First-principles data

A rhenium-on-aluminum substitution (next to 1 N) in Al<sub>6</sub>C<sub>3</sub>N<sub>2</sub> (#166) (1/24 substitution) was studied in mBEEF (remark: doubtful: it includes the strain energy of another functional's geometry), where its substitution energy equals 4.8 eV.
Within HSE06, a zirconium-on-hafnium substitution in HfN<sub>3</sub>Y<sub>2</sub> (#164) (1/4 substitution) is found to have a substitution energy of 0.0 eV.
Fe substituting for Ru (site 1 of 3) in Ca2Ru3CoGe4 (P-4m2) (1 in 9) was studied in PET-OMat-S (machine-learned potential), where its substitution energy equals 0.5 eV.
Se substituting for I (site 1 of 2) in CsRb2YI6 (R3) (1 in 18) was studied in PBEsol, where its substitution energy equals 2.0 eV.